DFT results

crystal, symmetry, case, method, remark, result, experiment
"substrate-free HfO2 film 8 cation layers thick, cut parallel to the (-111) plane of the monoclinic P21/c crystal", -, "in-plane lattice relaxed, with areas as cut, bare", r2SCAN+rVV10, not checked against measurements, "mean bond length in cation layer 1 (counted from the surface, mean of both faces) 2.102 Å; mean bond length in cation layer 2 (counted from the surface, mean of both faces) 2.121 Å; mean bond length in cation layer 3 (counted from the surface, mean of both faces) 2.121 Å; mean bond length in cation layer 4 (counted from the surface, mean of both faces) 2.121 Å", -
hydrogen-terminated Si(001)-2×1 surface, -, "reaction Si3H8(g) + H* → SiH3* + Si2H6(g) (exchange with a surface group; the molecule's Si atom gives one of its own H atoms to the leaving group, and takes the surface's) at a surface Ge atom next to Si, 2.36 nm² cell", rev-vdW-DF2//r2SCAN+rVV10, not checked against measurements, "adsorption energy before reaction (negative if bound) -0.44 eV; reaction energy (from the separated reactants to the separated products) -0.38 eV; reaction energy (from the separated reactants to the adsorbed products, before desorption) -0.70 eV; desorption energy of the gaseous product 0.32 eV", -
gaseous AlMe2Cl(NMe3), -, -, PBE0-D3(BJ), -, dipole moment 5.74 D; HOMO energy -7.07 eV; theoretical HOMO-LUMO gap 6.59 eV; zero-point energy 516.9 kJ/mol; standard entropy at 298 K 460 J/(mol K); harmonic wavenumber of the strongest infrared band 686 cm-1, -
diamond cubic elemental silicon, "Fd-3m, #227", "interstitial Hf (Hf_i), net spin 3 μB at charge +1 and 2 μB at charge 0", HISS, the spin is unsure; this method missed its lab check, transition level above valence band (+1/0) 1.16 eV; transition level below conduction band (+1/0) 0.26 eV, "Si (Fd-3m): defect level below the conduction band = 0.4 eV (single crystal, for Hf, donor, interstitial, DLTS)"
Mo (molybdenum), "Im-3m, #229", "one phosphorus atom captured by a single vacancy, P next to 14 Mo, including the vacancy's formation, P taken from P2 gas", r2SCAN+rVV10 on rescaled r2SCAN geometries, not checked against measurements, solution energy (without zero-point energy) -1.11 eV; solution energy (with zero-point energy from r2SCAN) -1.10 eV, -
am-InGaZnO4, -, "O atom (neighbours Ga at 1.98 Å (which has 5 O), Zn at 2.01 Å (3 O), In at 2.23 Å (6 O), In at 2.23 Å (6 O); 3.23 Å from the defect) at an O vacancy (charge +1; the missing O was bonded to 1 Ga and 3 Zn; nearest metals Zn at 1.8 Å, Zn at 1.9 Å, Zn at 2.6 Å, Ga at 3.0 Å and In at 3.4 Å)", LAK on r2SCAN geometries, a learned potential made the glass; this form is never the stable one in HSE06, net s spin on the atom (in its PAW sphere) 0.002 electrons; net p spin on the atom (in its PAW sphere) 0.035 electrons, -
the 180° domain wall on (31-40) in wurtzite GaN, -, "an IDB* with a kink every 3½ cells, whose step moves those kinks, at -2% biaxial strain across the polar axis", r²SCAN, not checked against measurements, wall energy 402.3 mJ/m²; barrier for the whole wall to move one step 179.6 mJ/m²; change in polarization across the wall 283.6 μC/cm², -
zincblende GaN with 4.17% Yb cation substitution, -, "stress-free, one quasi-random Ga46Yb2N48 cell", r2SCAN+rVV10, not checked against measurements, energy relative to the wurtzite phase 19.4 meV per formula unit, -